First-principles data

Within r2SCAN, Ti3FeRh2Al3 (P-62m) is found to have a mean Bader atomic volume of titanium of 10.4 Å3, a mean Bader atomic volume of iron of 19.3 Å3, a mean Bader atomic volume of rhodium of 25.0 Å3 and a mean Bader atomic volume of aluminum of 10.1 Å3. Within r2SCAN, CaLa₂Zn₂ intermetallic (P4/mbm, No. 127) (remark: metallic, and in good metals electrons carry most of the heat) is found to have a B/G of 2.42, a P-wave velocity V_P of 3.38 km/s, a transverse sound velocity of 1.75 km/s, an average acoustic velocity of 1.96 km/s, a Θ_D of 189 K and a glass limit of κ_lat of 0.40 W m⁻¹ K⁻¹. RbSrBr₂Cl (Cmcm, No. 63) was studied in r2SCAN+rVV10, where its formation energy per atom equals -2.40 eV per atom. TiPd₈ intermetallic (I4/mmm, No. 139) was studied in r2SCAN, where its formation energy per atom equals -0.36 eV per atom. Within r2SCAN, Ti₄Pd₃Al₂ intermetallic (C2/m, No. 12) is found to have a magnetization M of 0.00 μ_B/atom. Within r2SCAN, Ti₂TaAu intermetallic (P4/mmm, No. 123) is found to have an interband imaginary permittivity ε″ at 0.5 eV of 58, an interband imaginary permittivity ε″ at 0.75 eV of 42, an interband imaginary permittivity ε″ at 1 eV of 43, an interband imaginary permittivity ε″ at 1.25 eV of 26, an interband imaginary permittivity ε″ at 1.5 eV of 23 and an interband imaginary permittivity ε″ at 2 eV of 19. BaEuCu₂Se₂F₂ (P4mm, No. 99) was studied in r2SCAN, where its calculated minimum vertical gap between the valence and conduction bands equals 0.49 eV. Within r2SCAN, manganese rhodium silicide (Mn₂RhSi) (F4̄3m, No. 216) is found to have a largest spin magnetic moment in an atom-centered sphere of 3.63 Bohr magnetons. terbium manganese bromide (Tb₇MnBr₁₂) (R3̄, No. 148) was studied in r2SCAN+rVV10, where its net magnetic moment excluding 4f moments equals 0.00 μB per formula unit. SrPdAu4 (F-43m) was studied in r2SCAN, where its electric field gradient (EFG) V_zz at strontium nuclei equals 0.00 ×10²¹ V/m² and its electric field gradient (EFG) V_zz at palladium nuclei equals 0.00 ×10²¹ V/m². The 99Ru Mössbauer spectrum of Ru3Rh13 (Amm2) was studied in r2SCAN, where its ⟨δ⟩ relative to Ru metal equals -0.05 mm/s. Within HSE06, potassium platinum carbide (K₂PtC₂) (P3̄m1, No. 164) is found to have a calculated E_gap of 1.62 eV. 1T-PdSe2 (P-3m1) was studied in r2SCAN+rVV10, where its plasma energy ħω_p equals 4.46 eV, its root-mean-square Fermi velocity equals 6.19 ×10⁵ m/s, its electrical resistivity times electron MFP equals 16.0 ×10⁻¹⁶ Ω m², its minimum unscreened plasma frequency equals 4.18 eV, its largest intraband plasma frequency equals 4.59 eV and its ρ × λ (best axis) equals 15.3 ×10⁻¹⁶ Ω m². Within r2SCAN+rVV10, C₁₆H₁₉BrO₃S (P1̄, No. 2) is found to have an electron density-of-states effective mass of 3.4 m_0, an effective DOS N_c (T = 300 K) of 1.6e+20 cm⁻³, an E_CB2 − E_CB1 of 0.16 eV, a hole mass of 3.5 m_0, a hole DOS effective mass of 5.4 m_0 and a 300 K effective density of valence-band states N_V of 3.1e+20 cm⁻³. Within r2SCAN, MgZrTi2 (P4mm) is found to have a first-neighbor distance r(Ti–Ti) of 2.84 angstrom, a first-neighbor distance r(Mg–Mg) of 2.95 angstrom and a first-neighbor distance r(Zr–Zr) of 2.95 angstrom. V₂Co₃Ni₃ intermetallic (Pmmm, No. 47) was studied in r2SCAN, where its shear modulus equals 121 GPa, its modulus of elasticity equals 301 GPa, its Poisson's coefficient ν equals 0.25, its volumetric mass density equals 8.65 g/cc, its bulk modulus equals 199 GPa and its universal elastic anisotropy (A_U) equals 0.76.